Relaxed structures from a DFT study of an N vacancy near the interface of SiO2 on GaN(1-100)

They can include metastable forms and reference structures, such as a clean host or a free molecule. Learned potentials proposed many of the starting structures, and made any amorphous part.

A periodic cell (Ga80H4N79O70Si35, net moment 1 μB), relaxed in HSE06:
268
Lattice="12.7344 0 0 0 10.3688 0 -0.7418 0.9081 25.2844" pbc="T T T"
N 10.907 4.711 0.429
Ga 10.916 2.737 0.607
N 4.588 4.844 0.638
Ga 1.403 8.055 0.61
N 1.471 10.046 0.611
Ga 1.414 2.804 0.699
N 7.732 4.619 0.712
N 1.406 4.757 0.68
Ga 10.944 7.943 0.66
Ga 7.751 8.024 0.704
N 10.861 9.898 0.655
Ga 4.603 2.887 0.814
Ga 4.562 8.063 0.807
N 4.63 10.019 0.836
N 7.708 9.994 0.915
Ga 7.744 2.705 0.955
Ga 12.528 0.248 1.506
Ga 12.494 5.435 1.482
N 12.521 2.199 1.587
Ga 9.357 5.37 1.563
Ga 2.981 5.489 1.597
N 9.355 7.319 1.635
N 12.561 7.387 1.595
Ga 9.358 0.22 1.732
Ga 2.995 0.29 1.698
N 2.991 2.241 1.694
N 9.417 2.166 1.739
Ga 6.185 5.434 1.657
N 2.931 7.431 1.674
N 6.171 7.377 1.689
Ga 6.157 0.275 1.842
N 6.123 2.213 1.84
Ga 12.521 2.835 3.427
N 2.99 4.82 3.433
N 9.38 4.785 3.444
N 12.52 4.798 3.361
Ga 12.543 8.019 3.43
N 12.534 9.984 3.383
Ga 9.386 2.831 3.535
Ga 2.975 2.864 3.512
N 6.174 4.809 3.496
Ga 2.954 8.035 3.502
Ga 6.172 8.006 3.526
Ga 9.365 7.977 3.472
N 9.364 9.937 3.533
N 2.973 9.992 3.505
Ga 6.161 2.859 3.613
N 6.158 9.956 3.614
Ga 1.371 5.441 4.335
Ga 10.972 0.239 4.391
Ga 1.36 0.263 4.376
N 1.363 2.217 4.391
N 10.975 2.199 4.432
Ga 7.788 5.428 4.397
Ga 10.981 5.43 4.385
Ga 4.567 5.45 4.397
N 1.37 7.394 4.413
N 4.553 7.395 4.422
N 7.776 7.372 4.422
N 10.971 7.378 4.394
Ga 7.78 0.232 4.457
Ga 4.549 0.255 4.46
N 4.547 2.21 4.459
N 7.786 2.192 4.452
Ga 1.367 2.845 6.232
N 1.405 4.796 6.176
N 4.587 4.802 6.23
N 7.791 4.785 6.235
Ga 1.387 8.042 6.245
Ga 10.963 8.021 6.233
N 1.369 9.997 6.219
N 10.958 9.978 6.23
Ga 4.561 2.849 6.273
Ga 7.776 2.831 6.275
Ga 10.956 2.849 6.262
N 11.013 4.809 6.269
Ga 4.56 8.023 6.263
Ga 7.77 8.01 6.259
N 4.552 9.973 6.274
N 7.765 9.962 6.278
N 2.958 2.202 7.141
Ga 2.981 5.441 7.124
Ga 6.188 5.426 7.149
N 6.168 2.196 7.163
N 9.363 2.187 7.187
N 12.522 2.225 7.198
Ga 9.387 5.417 7.161
Ga -0.096 5.471 7.229
N -0.189 7.421 7.191
N 2.965 7.397 7.194
N 6.16 7.377 7.163
N 9.378 7.366 7.15
Ga -0.206 10.621 7.175
Ga 2.955 10.621 7.159
Ga 6.156 10.607 7.161
Ga 9.367 10.598 7.163
N 2.983 4.789 8.946
Ga 2.945 2.839 8.96
Ga 6.153 2.835 8.991
Ga 9.314 2.808 9.027
Ga 12.408 2.872 9.038
N 6.176 4.788 8.987
N 9.339 4.758 8.995
Ga 2.966 8.042 9.047
Ga 6.15 8.01 9.001
Ga 9.384 7.972 8.986
N 9.343 9.931 8.987
N -0.219 9.96 8.996
N 2.947 9.987 8.988
N 6.139 9.959 8.98
Ga -0.17 8.013 9.052
N 1.326 2.204 9.833
Ga 1.346 5.496 9.76
N 4.549 2.183 9.86
Ga 10.951 5.284 9.944
Ga 4.566 5.441 9.863
Ga 7.766 5.393 9.942
N 7.769 7.342 9.857
N 10.983 7.278 9.933
Ga 1.361 10.591 9.927
Ga 4.546 10.594 9.903
Ga 7.732 10.603 9.873
Ga 10.923 10.564 9.916
N 10.864 2.133 9.977
N 7.716 2.192 9.956
N 4.554 7.392 9.969
N 1.416 7.43 10.075
Ga 1.345 2.883 11.608
N 1.316 4.848 11.601
Ga 7.767 8.02 11.64
Ga 4.537 2.843 11.656
N 4.55 4.799 11.662
N 10.937 9.905 11.724
N 4.521 9.958 11.72
N 7.708 9.963 11.67
Ga 7.696 2.814 11.818
Ga 10.909 2.817 11.798
N 7.771 4.757 11.799
N 10.879 4.763 11.82
Ga 4.568 8.024 11.834
Ga 10.958 7.954 11.758
N 1.375 9.939 11.751
Ga 1.408 8.017 12.005
N 2.921 2.233 12.491
N -0.181 2.131 12.602
Ga 2.949 5.417 12.58
Ga 6.129 5.37 12.644
N 6.24 7.325 12.597
N 9.313 7.4 12.638
Ga 9.315 10.552 12.587
N 6.068 2.132 12.726
N 9.31 2.117 12.657
Ga -0.221 5.358 12.711
Ga -0.216 10.529 12.683
Ga 6.121 10.537 12.663
Ga 2.947 10.621 12.705
Ga 9.32 5.424 12.818
N -0.242 7.308 12.895
N 3.091 7.362 13.084
H 9.332 2.377 13.643
Si 2.858 2.876 14.127
O 2.806 4.459 14.08
Si 0.024 2.757 14.227
O -0.18 4.337 14.214
O 5.975 4.405 14.173
Si 6.366 7.954 14.243
Si 9.212 8.159 14.244
O 6.088 9.523 14.18
O 9.153 9.751 14.184
H 2.891 10.294 14.19
Si 5.729 2.84 14.326
O -0.234 9.598 14.256
Si 12.145 8.06 14.5
O 9.45 5.043 14.598
O 1.491 2.295 14.767
O 4.233 2.391 14.8
O 5.202 7.064 14.926
Si 3.625 7.461 14.869
O 7.821 7.583 14.874
O 10.602 7.735 14.922
O 11.632 1.945 15.049
O 6.616 2.153 15.454
O 0.158 7.378 15.747
O 3.677 8.894 15.67
O 2.851 6.424 15.829
Si 9.342 4.72 16.167
O 7.884 4.132 16.494
Si 11.357 2.313 16.594
O 10.381 3.565 16.607
Si 7.24 2.713 16.829
O 8.22 1.495 17.154
O 0.027 2.719 17.263
O 9.57 5.88 17.266
Si 3.889 9.146 17.275
O 10.754 1.051 17.393
Si 0.091 7.573 17.366
Si 2.781 6.399 17.459
O 0.391 9.146 17.583
O 2.785 10.275 17.637
O 1.241 6.573 17.915
O 3.625 7.691 17.949
O 5.273 9.618 17.997
O 6.284 2.989 18.082
O 3.409 5.083 18.145
Si 9.349 1.097 18.193
O 11.475 7.268 18.172
Si 1.435 9.973 18.478
Si 10.106 6.547 18.629
Si 0.433 2.495 18.808
O 9.029 10.045 18.805
O 0.808 0.953 19.054
O 1.652 3.443 19.122
O 8.945 7.536 19.148
O 9.417 2.252 19.325
Si 3.097 4.036 19.35
O 4.158 2.836 19.427
Si 5.741 2.577 19.536
Si 5.625 9.86 19.589
O 1.845 8.998 19.674
O 6.043 1.03 19.818
O 11.955 2.934 19.757
Si 8.553 8.924 19.845
O 10.429 5.62 19.941
O 6.937 9.001 20.04
Si 10.597 2.405 20.425
O 4.309 9.592 20.514
O 6.409 3.415 20.757
O 3.097 4.722 20.801
Si 2.922 8.798 20.84
O 3.345 7.267 20.945
O 10.887 0.926 20.966
O 8.168 5.337 21.169
O 5.477 5.806 21.229
O 9.418 9.121 21.217
Si 9.768 5.092 21.331
O 10.099 3.512 21.482
Si 3.882 5.9 21.536
Si 6.698 4.788 21.555
O 12.058 9.008 21.784
Si 10.71 9.927 21.8
O 2.059 9.184 22.138
O 10.352 5.769 22.718
Si 0.584 9.313 22.794
O 3.497 5.796 23.116
O 0.318 10.896 23.128
O 6.714 4.687 23.179
O 10.528 10.434 23.317
O 8.219 11.056 23.84
O 2.636 0.904 23.86
O 5.436 11.085 23.903
O 8.283 6.612 23.962
Si 9.888 6.47 24.114
O 5.644 6.821 24.145
O 0.562 8.452 24.155
Si 9.752 1.045 24.299
Si 1.104 1.303 24.274
Si 6.915 5.859 24.265
O 10.098 2.606 24.381
O 0.797 2.864 24.381
Si 4.053 6.625 24.375
O 10.453 7.926 24.384
Si 4.038 1.312 24.514
O 3.492 8.102 24.527
H 7.054 8.74 24.474
Si 6.869 1.18 24.559
O 4.083 2.904 24.558
O 6.961 2.751 24.677
H 0.692 5.998 24.999

A periodic cell (Ga80H4N79O70Si35, charge -1), relaxed in HSE06:
268
Lattice="12.7344 0 0 0 10.3688 0 -0.7418 0.9081 25.2844" pbc="T T T"
N 10.913 4.721 0.429
Ga 10.922 2.748 0.615
N 4.599 4.854 0.633
Ga 1.408 8.066 0.613
N 1.475 10.057 0.609
Ga 1.418 2.814 0.705
N 7.742 4.629 0.712
N 1.411 4.767 0.679
Ga 7.759 8.033 0.707
Ga 10.949 7.952 0.664
N 10.865 9.909 0.657
Ga 4.609 2.897 0.819
Ga 4.57 8.073 0.805
N 4.636 10.03 0.833
N 7.714 10.004 0.914
Ga 7.752 2.716 0.964
Ga 12.533 0.259 1.516
Ga 12.501 5.444 1.493
N 12.526 2.209 1.589
Ga 9.369 5.379 1.578
Ga 2.99 5.499 1.594
N 9.361 7.328 1.634
N 12.567 7.399 1.592
Ga 9.363 0.231 1.74
Ga 3 0.301 1.703
N 9.424 2.177 1.744
N 2.996 2.251 1.694
Ga 6.194 5.443 1.661
N 2.939 7.442 1.666
N 6.178 7.386 1.685
Ga 6.162 0.284 1.846
N 6.129 2.223 1.84
Ga 12.526 2.848 3.438
N 3.006 4.829 3.417
N 12.528 4.809 3.359
Ga 12.549 8.028 3.436
N 12.538 9.994 3.384
Ga 9.397 2.842 3.548
Ga 2.978 2.875 3.519
N 6.188 4.816 3.491
N 9.397 4.794 3.452
Ga 2.962 8.044 3.501
Ga 6.18 8.013 3.529
Ga 9.374 7.983 3.478
N 9.371 9.945 3.534
N 2.978 10.002 3.502
Ga 6.168 2.867 3.619
N 6.164 9.963 3.612
Ga 1.386 5.45 4.333
Ga 1.364 0.275 4.383
Ga 10.977 0.252 4.404
N 1.367 2.226 4.392
N 10.982 2.212 4.441
Ga 7.802 5.432 4.404
Ga 11.003 5.435 4.423
Ga 4.578 5.456 4.394
N 1.381 7.406 4.403
N 4.561 7.402 4.415
N 7.782 7.377 4.418
N 10.977 7.385 4.389
Ga 7.786 0.237 4.463
Ga 4.554 0.262 4.463
N 4.553 2.216 4.455
N 7.791 2.196 4.451
N 1.442 4.799 6.139
Ga 1.358 2.859 6.248
N 4.61 4.805 6.216
N 7.807 4.784 6.231
Ga 10.973 8.027 6.235
Ga 1.392 8.059 6.242
N 1.371 10.014 6.217
N 10.959 9.987 6.23
Ga 7.784 2.832 6.282
Ga 4.563 2.854 6.276
Ga 10.972 2.867 6.288
N 11.058 4.823 6.3
Ga 4.566 8.025 6.264
Ga 7.78 8.006 6.266
N 4.554 9.976 6.269
N 7.766 9.959 6.275
N 2.962 2.206 7.136
Ga 2.999 5.438 7.117
N 9.385 7.356 7.142
Ga -0.207 0.268 7.192
Ga 2.956 0.262 7.159
N -0.213 2.236 7.227
N 6.17 2.194 7.159
N 9.363 2.179 7.189
Ga 6.204 5.421 7.15
Ga 9.413 5.403 7.174
N 2.974 7.401 7.186
N 6.167 7.374 7.158
N -0.182 7.462 7.163
Ga 6.159 10.606 7.162
Ga 9.37 10.59 7.17
Ga 0.017 5.508 7.318
N 3.027 4.781 8.93
Ga 2.926 2.842 8.959
Ga 6.142 2.829 8.992
Ga 9.297 2.784 9.038
N 9.306 4.732 8.995
N 6.179 4.78 8.983
Ga 9.401 7.927 8.989
Ga -0.165 7.992 9.045
Ga 2.968 8.047 9.046
Ga 6.155 8.002 8.999
N -0.23 9.945 8.998
N 9.331 9.89 8.982
N 2.942 9.993 8.983
N 6.132 9.951 8.976
Ga 12.321 2.942 9.095
Ga 1.324 5.516 9.629
N 1.298 2.205 9.814
N 4.537 2.175 9.856
Ga 10.996 5.133 9.915
Ga 4.572 5.435 9.854
Ga 7.766 5.375 9.943
N 10.999 7.209 9.918
N 7.768 7.325 9.856
Ga 10.906 10.524 9.921
Ga 1.343 10.601 9.918
Ga 4.539 10.591 9.899
Ga 7.73 10.582 9.87
N 10.8 2.058 10.01
N 7.69 2.169 9.96
N 4.559 7.389 9.964
N 1.436 7.449 10.077
N 1.295 4.856 11.533
Ga 4.521 2.839 11.648
Ga 1.322 2.891 11.578
Ga 7.761 8.002 11.635
N 4.542 4.794 11.656
Ga 10.954 7.903 11.733
N 1.367 9.94 11.747
N 7.696 9.944 11.67
N 10.927 9.857 11.728
N 4.512 9.951 11.717
Ga 7.682 2.795 11.819
Ga 10.879 2.789 11.804
N 7.752 4.738 11.804
N 10.844 4.732 11.845
Ga 4.561 8.017 11.826
Ga 1.401 8.013 11.98
N 2.901 2.235 12.478
Ga 2.915 5.413 12.529
N -0.194 2.116 12.597
Ga 6.115 5.359 12.641
N 6.232 7.315 12.597
N 9.304 7.378 12.635
Ga 9.31 10.524 12.579
N 6.049 2.122 12.731
N 9.284 2.086 12.674
Ga -0.233 5.338 12.669
Ga -0.229 10.511 12.672
Ga 6.111 10.526 12.658
Ga 2.932 10.623 12.694
Ga 9.307 5.401 12.816
N -0.243 7.29 12.884
N 3.087 7.355 13.077
H 9.298 2.34 13.661
O 2.782 4.467 14.045
Si 2.838 2.885 14.107
Si 0.016 2.754 14.209
O -0.175 4.335 14.194
O 5.968 4.4 14.179
Si 6.362 7.944 14.238
Si 9.209 8.138 14.235
O 6.082 9.514 14.182
O 9.147 9.73 14.185
H 2.896 10.305 14.183
Si 5.71 2.837 14.323
O -0.239 9.583 14.254
Si 12.14 8.042 14.479
O 9.427 5.047 14.612
O 1.48 2.299 14.764
O 4.209 2.407 14.798
Si 3.619 7.445 14.849
O 5.198 7.06 14.931
O 7.815 7.572 14.874
O 10.6 7.717 14.917
O 11.625 1.955 15.05
O 6.587 2.151 15.465
O 0.155 7.367 15.738
O 3.66 8.877 15.663
O 2.853 6.409 15.825
Si 9.327 4.722 16.172
O 7.873 4.128 16.509
Si 11.352 2.325 16.589
O 10.375 3.575 16.621
Si 7.22 2.713 16.83
O 8.2 1.496 17.166
O 0.021 2.725 17.268
O 9.549 5.88 17.279
Si 0.089 7.564 17.35
Si 3.884 9.134 17.262
O 10.745 1.063 17.391
Si 2.779 6.392 17.45
O 0.388 9.137 17.578
O 2.784 10.265 17.634
O 1.239 6.568 17.909
O 3.623 7.682 17.948
O 5.269 9.61 17.989
O 6.267 2.996 18.087
O 3.404 5.077 18.148
Si 9.343 1.109 18.193
O 11.476 7.26 18.165
Si 1.432 9.964 18.47
Si 10.104 6.55 18.629
Si 0.43 2.489 18.807
O 9.033 10.057 18.815
O 0.803 0.945 19.046
O 1.653 3.43 19.13
O 8.952 7.547 19.154
O 9.414 2.264 19.325
Si 3.091 4.038 19.357
Si 5.739 2.58 19.543
O 4.157 2.843 19.456
Si 5.621 9.861 19.577
O 1.842 8.992 19.67
O 6.042 1.03 19.81
O 11.958 2.931 19.764
Si 8.554 8.934 19.848
O 10.43 5.627 19.945
O 6.936 9.004 20.034
Si 10.594 2.411 20.426
O 4.305 9.6 20.505
O 6.42 3.408 20.764
O 3.079 4.738 20.802
Si 2.92 8.804 20.836
O 10.878 0.931 20.966
O 3.355 7.278 20.952
O 8.168 5.34 21.169
O 5.474 5.794 21.222
O 9.414 9.129 21.225
Si 9.77 5.1 21.336
O 10.1 3.519 21.483
Si 3.881 5.904 21.538
Si 6.701 4.786 21.559
O 12.058 9.022 21.786
Si 10.707 9.936 21.806
O 2.058 9.198 22.131
O 10.357 5.777 22.72
Si 0.586 9.329 22.794
O 3.501 5.803 23.117
O 0.324 10.913 23.125
O 6.718 4.692 23.18
O 10.531 10.448 23.32
O 8.224 11.07 23.838
O 2.641 0.918 23.858
O 5.442 11.101 23.901
O 8.289 6.616 23.951
Si 9.893 6.478 24.12
O 5.653 6.827 24.133
O 0.568 8.468 24.153
Si 9.755 1.057 24.305
Si 1.108 1.315 24.277
Si 6.923 5.865 24.268
O 10.102 2.618 24.383
O 0.802 2.877 24.381
Si 4.064 6.633 24.376
O 10.452 7.938 24.38
Si 4.043 1.325 24.516
O 3.506 8.113 24.519
H 7.06 8.751 24.475
Si 6.875 1.192 24.563
O 4.087 2.917 24.558
O 6.968 2.763 24.682
H 0.693 6.007 24.997

A periodic cell (Ga80H4N79O70Si35, charge -2, net moment 1 μB), relaxed in HSE06:
268
Lattice="12.7344 0 0 0 10.3688 0 -0.7418 0.9081 25.2844" pbc="T T T"
N 10.908 4.712 0.419
Ga 10.92 2.737 0.612
N 4.6 4.847 0.622
Ga 1.405 8.054 0.617
N 1.476 10.045 0.602
Ga 1.418 2.802 0.7
N 7.733 4.62 0.699
N 1.411 4.755 0.668
Ga 10.945 7.941 0.667
Ga 7.755 8.024 0.708
N 10.862 9.898 0.653
Ga 4.609 2.888 0.814
Ga 4.568 8.065 0.811
N 4.637 10.022 0.827
N 7.711 9.996 0.907
Ga 7.749 2.706 0.957
Ga 12.532 0.246 1.518
Ga 12.5 5.429 1.491
N 12.525 2.195 1.576
Ga 9.361 5.368 1.574
Ga 2.99 5.487 1.59
N 9.356 7.318 1.628
N 12.564 7.385 1.586
Ga 9.36 0.22 1.74
Ga 3 0.291 1.702
N 2.998 2.239 1.681
N 9.418 2.165 1.732
Ga 6.19 5.432 1.666
N 2.937 7.431 1.662
N 6.175 7.376 1.684
Ga 6.161 0.276 1.847
N 6.128 2.215 1.835
N 12.525 4.788 3.344
Ga 12.525 2.826 3.434
N 3.012 4.814 3.401
N 9.383 4.78 3.433
Ga 12.546 8.008 3.438
N 12.537 9.974 3.375
Ga 9.393 2.829 3.542
Ga 2.979 2.861 3.513
N 6.184 4.805 3.491
Ga 2.959 8.028 3.505
Ga 6.177 8.001 3.535
Ga 9.371 7.969 3.481
N 9.365 9.931 3.526
N 2.981 9.985 3.494
Ga 6.167 2.857 3.619
N 6.162 9.951 3.607
Ga 1.386 5.428 4.326
Ga 1.364 0.25 4.384
Ga 10.975 0.23 4.403
N 1.373 2.199 4.367
N 7.789 2.186 4.445
N 10.976 2.188 4.417
Ga 4.57 5.441 4.404
Ga 7.801 5.419 4.41
Ga 10.994 5.414 4.411
N 1.378 7.382 4.395
N 4.558 7.389 4.415
N 7.779 7.365 4.417
N 10.973 7.365 4.378
Ga 4.552 0.25 4.465
Ga 7.785 0.227 4.465
N 4.553 2.204 4.45
N 1.461 4.768 6.11
Ga 1.359 2.832 6.233
N 4.604 4.796 6.224
N 7.803 4.778 6.235
Ga 10.974 7.988 6.242
N 10.946 9.946 6.216
N 1.382 9.964 6.204
Ga 4.56 2.846 6.279
Ga 7.788 2.826 6.284
Ga 10.978 2.845 6.274
N 11.03 4.794 6.256
Ga 1.38 8.008 6.254
Ga 4.559 8.012 6.271
Ga 7.78 7.997 6.27
N 4.556 9.964 6.267
N 7.764 9.951 6.272
N -0.205 2.147 7.146
N 2.963 2.189 7.131
Ga 2.977 5.42 7.138
N 9.376 7.346 7.147
N 6.171 2.189 7.155
N 9.367 2.174 7.182
Ga 6.2 5.416 7.155
Ga 9.424 5.391 7.183
N -0.191 7.401 7.172
N 2.973 7.385 7.194
N 6.164 7.37 7.159
Ga -0.206 10.585 7.167
Ga 2.951 10.613 7.158
Ga 6.158 10.601 7.162
Ga 9.374 10.587 7.166
Ga 0.013 5.392 7.352
Ga 2.918 2.848 8.956
Ga 6.15 2.836 8.989
Ga 9.335 2.808 9.035
Ga 12.352 2.986 8.993
N 3 4.784 8.954
N 6.185 4.785 8.988
N 9.351 4.753 9.013
Ga 6.152 8.004 9.003
Ga 9.392 7.952 8.991
N -0.225 9.929 8.987
N 9.33 9.913 8.977
N 2.944 9.99 8.982
N 6.136 9.955 8.977
Ga -0.17 7.968 9.053
Ga 2.962 8.041 9.057
Ga 1.236 5.528 9.685
N 1.3 2.206 9.808
N 4.543 2.182 9.851
N 7.707 2.187 9.949
Ga 4.559 5.435 9.854
Ga 7.79 5.384 9.935
N 7.762 7.336 9.859
N 10.962 7.287 9.936
Ga 10.921 10.541 9.91
Ga 1.338 10.604 9.91
Ga 4.538 10.598 9.892
Ga 7.736 10.602 9.864
N 10.837 2.078 9.99
Ga 11.089 5.202 9.959
N 4.562 7.391 9.969
N 1.445 7.473 10.105
Ga 1.327 2.9 11.57
Ga 4.526 2.851 11.639
N 1.322 4.858 11.595
Ga 7.764 8.015 11.635
N 4.55 4.805 11.663
Ga 10.948 7.941 11.742
N 10.933 9.893 11.734
N 4.515 9.96 11.715
N 7.701 9.959 11.667
Ga 7.695 2.814 11.803
Ga 10.898 2.814 11.778
N 7.758 4.757 11.803
Ga 4.561 8.024 11.826
N 1.366 9.961 11.754
N 10.839 4.748 11.896
Ga 1.4 8.033 11.986
N 2.912 2.247 12.482
N -0.184 2.139 12.605
Ga 2.929 5.416 12.557
Ga 6.122 5.371 12.635
N 6.235 7.33 12.607
Ga 6.115 10.539 12.647
Ga 9.314 10.551 12.574
N 6.061 2.136 12.719
N 9.295 2.108 12.659
Ga -0.229 5.35 12.686
N 9.301 7.4 12.651
Ga -0.226 10.537 12.678
Ga 2.936 10.637 12.689
Ga 9.305 5.417 12.829
N -0.244 7.311 12.897
N 3.098 7.367 13.097
H 9.313 2.373 13.642
Si 2.862 2.888 14.112
O 2.844 4.472 14.085
Si 0.033 2.776 14.211
O -0.158 4.356 14.229
O 5.979 4.412 14.179
Si 6.364 7.966 14.241
Si 9.208 8.167 14.24
O 6.079 9.536 14.181
O 9.15 9.76 14.186
H 2.906 10.316 14.179
Si 5.726 2.846 14.306
O -0.238 9.606 14.266
Si 12.138 8.064 14.482
O 9.374 5.068 14.637
O 1.497 2.315 14.772
O 4.236 2.392 14.799
Si 3.627 7.461 14.851
O 7.816 7.61 14.893
O 10.597 7.746 14.933
O 5.208 7.085 14.954
O 11.64 1.967 15.052
O 6.629 2.171 15.44
O 0.149 7.386 15.747
O 3.66 8.894 15.674
O 2.858 6.432 15.837
Si 9.305 4.733 16.189
Si 11.343 2.336 16.58
O 10.342 3.567 16.614
O 7.856 4.151 16.58
Si 7.209 2.719 16.83
O 8.181 1.501 17.189
O -0.002 2.756 17.277
O 9.567 5.885 17.293
Si 3.886 9.149 17.267
O 10.74 1.071 17.385
Si 0.089 7.583 17.354
Si 2.781 6.412 17.457
O 0.389 9.157 17.585
O 2.791 10.285 17.646
O 1.24 6.589 17.918
O 3.622 7.702 17.964
O 5.271 9.623 17.997
O 6.209 2.966 18.06
Si 9.342 1.113 18.192
O 3.405 5.097 18.161
O 11.482 7.28 18.186
Si 1.434 9.986 18.472
Si 10.114 6.559 18.64
Si 0.418 2.511 18.808
O 9.04 10.059 18.815
O 0.805 0.971 19.04
O 1.635 3.462 19.127
O 8.954 7.549 19.165
O 9.415 2.263 19.332
Si 3.081 4.049 19.359
Si 5.714 2.579 19.532
O 4.13 2.839 19.46
Si 5.62 9.865 19.586
O 1.836 9.022 19.68
O 6.027 1.036 19.83
O 11.956 2.942 19.781
Si 8.557 8.939 19.85
O 10.436 5.631 19.954
O 6.939 9.014 20.038
Si 10.592 2.411 20.434
O 4.308 9.593 20.516
O 6.408 3.426 20.734
O 3.077 4.733 20.812
Si 2.917 8.803 20.836
O 3.341 7.271 20.926
O 10.884 0.931 20.968
O 8.165 5.342 21.162
O 5.469 5.806 21.214
O 9.414 9.134 21.227
Si 9.767 5.101 21.338
O 10.089 3.518 21.487
Si 6.694 4.792 21.547
Si 3.876 5.909 21.535
O 12.059 9.016 21.782
Si 10.711 9.935 21.809
O 2.06 9.177 22.14
O 10.358 5.775 22.717
Si 0.585 9.318 22.797
O 3.492 5.814 23.11
O 0.329 10.902 23.118
O 6.706 4.683 23.165
O 10.536 10.445 23.32
O 8.222 11.06 23.832
O 2.643 0.91 23.85
O 8.284 6.598 23.934
O 5.442 11.093 23.892
Si 9.887 6.47 24.121
O 5.651 6.82 24.113
O 0.561 8.456 24.152
Si 9.752 1.048 24.308
Si 1.11 1.304 24.276
Si 6.916 5.854 24.26
O 10.096 2.61 24.375
O 0.802 2.866 24.372
Si 4.064 6.633 24.374
O 10.437 7.935 24.374
Si 4.044 1.316 24.513
O 4.088 2.908 24.549
O 3.512 8.115 24.516
H 7.054 8.741 24.475
Si 6.873 1.183 24.559
O 6.966 2.755 24.672
H 0.692 5.996 24.987
